We ran r2SCAN+rVV10 on AcCr4Se8 (space group R-3m, rhombohedral) and found that its plasma frequency is 1.13 eV, its rms Fermi velocity is 2.00 ×10⁵ m/s, its resistivity times mean free path is 82.2 ×10⁻¹⁶ Ω m², its lowest plasma frequency is 0.37 eV, its highest plasma frequency is 1.36 eV and its resistivity times mean free path along best axis is 56.9 ×10⁻¹⁶ Ω m².

We ran DFT-r2SCAN on Na2CeAg2S4 (space group C2/m, monoclinic) and found that its field gradient Vzz (Na) is 0.87 ×10²¹ V/m², its field gradient's asymmetry (Na) is 0.11, its quadrupole coupling size (Na) is 2.19 MHz, its highest NQR line (Na) is 1.10 MHz, its field gradient Vzz (Ag) is -2.60 ×10²¹ V/m² and its field gradient's asymmetry (Ag) is 0.58.

When Sc2HfP3 (space group C2/m, monoclinic) is calculated with DFT-r2SCAN, the colour CIELAB (L*) is 67, the colour CIELAB (a*) is -2, the colour CIELAB (b*) is -5 and the colour CIELAB (C*) is 6.

When YPt6B2 (space group P6/mmm, hexagonal) is calculated with DFT-r2SCAN, the states at Fermi level with spin-orbit coupling is 0.32 per eV per atom and the cohesive energy with spin-orbit coupling is 5.98 eV/atom.